Calculated properties

Calculations on a C atom (bonded to 3 H and Al; one of 2 alike) of intact adsorbed AlMe2Cl on clean m-HfO2(001) (θ = 0.95 nm⁻²) with r2SCAN on r2SCAN+rVV10 geometries (remark: the surface is metastable, as it has a lower form; a bond of the surface opens) yield a C Bader charge (ground state) of -0.75 e, a QTAIM charge of C in the presence of the core hole, including the hole's charge of -1.41 e, an increase in the adsorbate's Bader electron population with the core hole (an overestimate of the charge transfer) of 0.11 and a range of initial-state C 1s core-level shifts among like atoms (max − min) of 0.12 eV.

Calculations on Co at the Mg position (Co_Mg) in ZnMgSe2 [P-4m2] (atomically ordered alloy) with hybrid DFT (HSE06) (remark: less sure for a partly filled d or f shell; a charge may not be stable; the host's gap may be too narrow; this method missed its lab check) yield a trap level E_t − E_v (0/-) of 2.92 eV and a trap depth E_c − E_t (0/-) of 0.02 eV.

Calculations on the Ge–vacancy complex (Ge_Al–V_N) in wurtzite AlN [P63mc] (charge -1, spin 1/2, about Cs symmetry, nucleus: N with 4 Al at 1.89 to 1.98 Å, 1.98 Å from the atom with the most spin, mean of 2 alike) with hybrid DFT (HSE06) (remark: this charge is never the stable one) yield an a_iso(¹⁴N) of 18.0 MHz, a ¹⁴N anisotropic hyperfine constant b (A∥ = a + 2b) of 1.29 MHz, a ¹⁴N quadrupole coupling constant e²qQ/h of 0.46 MHz, a quadrupolar asymmetry parameter η_Q of 0.71, a net unpaired spin inside the atomic Voronoi polyhedron of 0.034 electrons and a PAW-sphere s spin population of the atom of 0.006 electrons.

With LAK with a full core hole on r2SCAN geometries, we obtain for an O atom (of a hydroxyl; neighbours Zn at 2.06 Å (which has 4 O), In at 2.20 Å (6 O), In at 2.32 Å (6 O); H at 0.983 Å; 0.98 Å from the defect) at interstitial H (charge +1; as a hydroxyl; nearest metals Zn at 2.4 Å, Ga at 2.4 Å, In at 2.6 Å, In at 2.6 Å and In at 2.7 Å) in amorphous In-Ga-Zn oxide (In:Ga:Zn = 1:2:1) (remark: such values missed their lab check; a learned potential made the glass) a ΔE_onset (O K-edge XAS, relative to the same atom without the defect) of 2.32 eV and an O K-edge NEXAFS centroid shift referenced to the same atom without the defect of 0.97 eV.

Calculations on Al on Mg's site in Mg3CdTe4 [P-43m] (an ordered alloy) with r2SCAN+rVV10 (remark: this charge state isn't settled) yield a QTAIM charge of the Al atom with the defect in the +1 charge state of 2.03 e and a QTAIM charge of the Al atom with the defect in the -1 charge state of 0.69 e.

With PW6B95-D3(BJ)//ωB97X-D3(BJ), we obtain for the gas-phase reaction MoO2(acac)2 + Si(NH2)3 → MoO(acac)2 + Si(O)(NH2)3 (second reactant: a molecular model of a K centre, which is a threefold Si with an unpaired electron; surface modeled: silicon nitride; acac: acetylacetonate) (remark: not checked against measurements; the pair has a much lower bound form, so the molecule may stay on the site instead) a ΔH of reaction at 298 K of 7.6 kJ mol⁻¹.

With r2SCAN on r2SCAN+rVV10 geometries, we obtain for an Al atom (bonded to 3 N of the surface) of reacted AlMe2(OiPr) (split into Al (on N), 2 × CH3 (on Si) and C3H7O (on Si)) on bare β-Si3N4(0001) (coverage 0.67 per nm²) (remark: the surface is metastable, as it has a lower form; other products may be lower) an Al Bader charge (ground state) of 2.38 e, a QTAIM charge of Al in the presence of the core hole, including the hole's charge of 2.51 e and an increase in the adsorbate's Bader electron population with the core hole (an overestimate of the charge transfer) of 0.71.

With DFT (r2SCAN), we obtain for Be migration by the vacancy mechanism in TiSi [Pnma] (on Si's site, paired with a vacancy of Si, axes b < c < a) a Q_B(Be, TS) from Bader charge analysis of 0.28 e, a μ(Be) at the transition state of 0 μ_B, a transition-state relaxation volume of 1.0 Å³, a closest Be-Si contact in the saddle-point configuration of 2.20 Å and a closest Be-Ti contact in the saddle-point configuration of 2.35 Å.

Calculations on an In atom (bonded to 5 O; to 6 O without the defect; 2.57 Å from the defect) at an O vacancy (charge +2; the missing O was bonded to 1 In and 3 Zn; nearest metals Zn at 2.1 Å, Zn at 2.3 Å, In at 2.6 Å, Zn at 2.9 Å and Zn at 2.9 Å) in a-In-Zn-O (cation ratio In:Zn = 1:2) with HSE06 on r2SCAN geometries (remark: such values missed their lab check, which had only other elements; a learned potential made the glass) yield a ¹¹⁵In quadrupole coupling C_Q (eQV_zz/h) of -179 MHz.

With hybrid DFT (HSE06), we obtain for the F–Y complex (F_O–Y_Ge) in quartz-type GeO2 (spin-1/2 center with charge +1 and roughly C1 symmetry) a total spin population on the F atoms of 0.00 electrons, a total spin population on the Ge atoms of -0.01 electrons, a total spin population on the O atoms of 1.02 electrons and a total spin population on the Y atoms of -0.01 electrons.

Calculations on an O atom (bonded to 1 In, 1 Ga and 2 Zn; to 1 In, 1 Ga and 1 Zn without the defect; 2.16 Å from the defect) at interstitial H (charge -1; as H on metal; nearest metals In at 1.8 Å, Ga at 2.0 Å, Zn at 2.0 Å, Ga at 2.8 Å and Ga at 3.1 Å) in amorphous In-Ga-Zn-O (In:Ga:Zn = 3:2:1) with HSE06 on r2SCAN geometries (remark: such values missed their lab check; a learned potential made the glass; usually not the lowest form at this charge) yield a ¹⁷O NMR quadrupolar coupling parameter C_Q of 1.89 MHz.

Calculations on gaseous Ta(NtBu)(NEtMe)3 (name: (tert-butylimido)tris(ethylmethylamido)tantalum (TBTEMT)) with binary-encounter-Bethe (BEB) theory on G0W0 levels//ωB97X-D3(BJ) (remark: not checked against measurements) yield an electron-impact TICS at 8 eV of 0.0803 Å², an electron-impact TICS at 10 eV of 1.59 Å², an electron-impact TICS at 12 eV of 3.59 Å², an electron-impact TICS at 15 eV of 9.39 Å², an electron-impact TICS at 20 eV of 21.9 Å² and an electron-impact TICS at 30 eV of 39.4 Å².

With hybrid DFT (HSE06), we obtain for a missing As atom near the Al2O3/GaAs(001) interface, As-terminated on the GaAs side (3.6 Å into the GaAs from interface 1, the upper As-terminated (001) face of GaAs against Al2O3, at a site bonded to 4 Ga) (remark: one site in one model; includes a wider rearrangement of the stack; the defect moves or rebonds away from this site; not converged with the cell's size; this method missed its lab check; includes rebonding) a configuration coordinate displacement ΔQ for the +1/-1 transition of 15.0 amu^½ Å.

With B3LYP-D4/C-PCM, we obtain for the first transition state in the aqueous cleavage of the Ti-O bond of TiF3-OSi(OH)3 (a cluster model of a silicate of Ti) by F⁻ (3 further explicit waters, etchant at 1 mol/L, a path on which the metal first binds the new group; at this point: Ti-F forms and 2 H transfers) a Ti–O distance to the leaving group of 1.980 Å, an unsigned wavenumber of the imaginary mode of 143 cm^-1, a Ti···F distance for the bond being formed of 2.230 Å and an entering group–reaction centre–leaving group angle of 86 deg.

Calculations on vacancy-mediated migration of Rh in TiC [Fm-3m] (substitutional on the C site, paired with a C vacancy, chemical potentials limited by the elemental phases or spontaneous vacancy formation, competing compounds neglected) with DFT (r2SCAN) (remark: this method missed its lab check; diffusion in real samples may be far faster) yield a Q with thermal equilibrium vacancies (Ti-rich limit) of 2.16 eV and a Q with thermal equilibrium vacancies (C-rich limit) of 2.96 eV.

Calculations on an O vacancy near the interface of SiO2 on the polar faces of Al0.25Ga0.75N (1.8 Å deep in amorphous SiO2, from the N-face Al0.25Ga0.75N(000-1) interface (no. 2), at a site with bonds to 1 Ga and 1 Si) with hybrid DFT (HSE06) (remark: one site in one model; the defect moves or rebonds away from this site; not converged with the cell's size; this method missed its lab check) yield an effective correlation energy U for defect charge q = +1 of -1.66 eV.

Calculations on sulfur on the nitrogen site near the Al2O3/GaN(0001) interface (depth 4.1 Å in the GaN, Ga-polar (0001) face against Al2O3, interface 1) with HISS (remark: one site in one model; shallow levels aren't counted) yield a stable charge state across the GaN band gap of 1 e.

With r2SCAN-D4//ωB97X-D3(BJ), we obtain for the gas-phase abstraction SiH(N(CH3)2)3 + NH2 → SiH(N(CH2)(CH3))(N(CH3)2)2 + NH3 (remark: the same calculation in ωB97M-V missed its lab check on activation energies) a H(TS) − H(separated reactants) at 298 K on the doublet (S = 1/2) surface of -17.1 kJ mol⁻¹.

Calculations on interstitial O near the interface of SiO2 on GaN(1-100) (5.4 Å into the GaN from interface 1, bonded to 4 Ga at charge +2, bonded to 1 Ga + 1 N at charge 0) with hybrid DFT (HSE06) (remark: one site in one model; includes a wider rearrangement of the stack; the defect moves or rebonds away from this site; this method missed its lab check) yield an effective correlation energy U for defect charge q = +1 of 0.20 eV.

With PBE0-D3(BJ)//ωB97X-D3(BJ), we obtain for the gas-phase dissociative ionization e⁻ + Cr(CO)5(SMe2) → Cr(CO)4(SMe2) + CO⁺ + 2 e⁻ (remark: not checked against measurements) a thermodynamic energy threshold E_thr at 0 K of 15.66 eV.

With rev-vdW-DF2, we obtain for the transition state for N penetration into the Si-terminated TaSi2(10-12) surface (weakest-bound N_ads of 10 per cell (9.8 atoms nm⁻²), between its minimum-energy sites on the surface and in the first 2.15 Å below, coadsorbates staying on the surface) (remark: the layer reconstructs the surface, and other reconstructions may be lower; the saddle leads to a state with a displaced host atom) a QTAIM charge of N of -1.95 e.

Calculations on the band of the S-H stretch of SH bonded to Ge (mixed with the S-H stretch of weakly hydrogen-bonded SH bonded to Ge; 2 modes per cell) at the reacting site before the step S-H* + Hf(NMe2)4 → S-Hf(NMe2)3* + HNMe2 on Ge(100)-(2×1) surface made up of H–Ge–Ge–SH dimers with all SH groups on one side of the row (1.3 nm² per periodic cell) with r2SCAN+rVV10 yield an average length of the bonds undergoing the stretching vibration of 1.346 Å, an interatomic force constant along the bond axis, from the Cartesian Hessian of 24.7 eV/Å² and a contribution of the assigned motion to the band of 75 %.

Calculations on the reaction Mo(N(CH3)2)4* → Mo(CH3NCH2)(N(CH3)2)3* + H* on Si-terminated tetragonal MoSi2(112) precovered with 3.6 N(CH3)2 per nm² (slab cell with a surface area of 1.65 nm²) with RPBE//rev-vdW-DF2 (remark: the clean surface was searched harder than the layer; it binds differently on the clean surface) yield a difference in gas-referenced transition-state energy between the covered and clean surfaces (covered − clean) of 1.38 eV.

With B3LYP-D4/C-PCM, we obtain for the first intermediate in the aqueous cleavage of the Zr-O bond of Zr(OSiH3)2(OH)-OSiH3 (a cluster model of a silicate of Zr) by HF with H3O⁺ (3 further explicit waters, etchant at 1 mol/L, its parts already together, a path on which the metal first binds the new group; at this point: with the bond whole and a new group other than water on the metal) a Zr–O distance to the leaving group of 1.990 Å, a length of the new Zr-F bond of 2.364 Å and a new bond–leaving group bond angle of 77 deg.

With rev-vdW-DF2, we obtain for MoCp2Cl2 adsorbed on Mo(110) precovered with 5.7 CH3 per nm² (slab cell with a surface area of 1.75 nm²) (remark: an adsorbed state may be short-lived) a closest C(ads)–Mo(surf) contact of 2.28 Å, a closest H(ads)–Mo(surf) contact of 2.10 Å, a closest Cl(ads)–Mo(surf) contact of 2.56 Å, a d_max(C-C) within the adsorbate of 1.50 Å, a longest molybdenum-carbon bond length in the adsorbate of 2.40 Å and a longest molybdenum-chlorine bond length in the adsorbate of 2.51 Å.

With HISS, we obtain for Fe on Ga's site next to a vacancy of Ga in wurtzite GaN [P63mc] (net spin 6 μB at charge -2 and 5 μB at charge -3, in a metastable form at charge -3) (remark: the spin is unsure; such values missed their lab check) a photon energy of vertical emission on electron capture at charge -2, if radiative of 0.67 eV, a vertical defect-to-conduction-band transition energy, initial charge -3 of 2.12 eV, an E_em for hole capture at q = -3 (vertical, if radiative) of 1.94 eV and a vertical photoionisation energy for hole release from charge state -2 of 3.39 eV.

With HSE06 ΔSCF on r2SCAN geometries, we obtain for O on C's site next to S on C's site in 4H-SiC [P63mc] (4H polytype, charge +2, on the C site with 4 Si at 1.89 Å, atom: S with 4 Si at 2.17 to 2.46 Å and 1 O at 2.75 Å, part of the defect) (remark: such values missed their lab check, which had only other elements) a S 2p BE shift referenced to the sulfur-on-carbon defect with charge +2 of -0.55 eV.

Calculations on the reaction O(surface) + 1/2 S2(g) → S(surface) + 1/2 O2(g) on initially bare α-Al2O3(1-102), after replacing 1.6 O per nm² by S (1.22 nm² slab cell) with HSE06//r2SCAN+rVV10 (remark: not checked against measurements) yield a mean energy of reaction for building up this coverage from zero of 2.26 eV.

Calculations on Ag at the Si position (Ag_Si) in zincblende SiGe (an ordered alloy, charge +1, spin 1, about Cs symmetry, nucleus: Ge with 3 Si at 2.38 to 2.39 Å and 1 Ag at 2.52 Å, with the most spin) with DD-PBE0 on HSE06 geometries (remark: the isotropic part lacks core polarization) yield an isotropic ⁷³Ge hyperfine constant of -17.8 MHz and a ⁷³Ge axial hyperfine parameter b (defined by A∥ = a + 2b) of -6.78 MHz.

Calculations on cleavage through a sheet of Cr on Co sites in the (0001) plane of Co [P63/mmc] (4.78 Cr per nm² or 1 per 4 primitive cells of the plane, neutral cell, cut between atomic planes 1.98 Å apart) with RPBE on rescaled PBEsol geometries (remark: not checked against measurements) yield a rigid ΔW_sep per Cr atom (doped minus pure crystal) of 0.05 eV, a σ_max of the rigid traction–separation curve (estimated at the PBEsol peak position) of 28.6 GPa and a relative change in cohesive strength vs. the pure crystal (estimated at the separation where the PBEsol traction peaks) of -1.2 %.

Calculations on the F–Zr complex (F_O–Zr_Sc) in cubic Sc2O3 (charge 0, on the Sc site with 6 O at 2.08 to 2.16 Å, atom: O with 3 Sc at 2.13 to 2.17 Å, 1 Zr at 2.15 Å and 1 F at 2.76 Å, 2.2 Å from the defect) with DFT (r2SCAN) yield a net Bader charge on O in the ground state of -1.40 e and a Δq_Bader(O) relative to the pristine bulk of -0.02 e.

With PW6B95-D3(BJ)//ωB97X-D3(BJ), we obtain for the gas-phase protolysis Ta(N(CH3)2)5 + CH3CH(CH3)OH → Ta(CH3CH(CH3)O)(N(CH3)2)4 + HN(CH3)2 (remark: the same calculation in ωB97M-V missed its lab check on activation energies) a H(TS) − H(separated reactants) at 298 K on the singlet (S = 0) surface of -26.9 kJ mol⁻¹.